First-principles data

Within DFT-r2SCAN, lithium magnesium titanium oxide (Li2MgTiO4) (Pc, No. 7) is found to have a net magnetic moment of 0.00 μB/atom.
Li2MnTeO6 (P-31c, No. 163) was studied in DFT-PBE, where its net magnetic moment equals 0.00 μB/atom.